1. NH₂/NH-terminated β-Si₃N₄(0001) (6.0 NH₂ nm⁻², 6.0 NH nm⁻²), band of the N-H stretch of hydrogen-bonded NH bonded to two Si (one mode per cell) at the reacting site after the step N-H* + SiH3(NiPr2) → N-SiH3* + HNiPr2, 1.5 nm² per periodic cell: rev-vdW-DF2 (remark: not checked against measurements; the product may have lower forms) per-cell infrared absorption intensity for light polarized normal to the surface 35 km/mol